Calculated properties

Q: What does Stillinger-Weber (force field) give for monoclinic Zn₄SSeTe₂ (space group Cm, monoclinic)?
A: The cell volume per atom is 24.9 Å³/atom.

Q: What does r2SCAN give for HfNbAsP (space group P6$_3$mc)?
A: The cell volume per atom is 17.9 Å³/atom.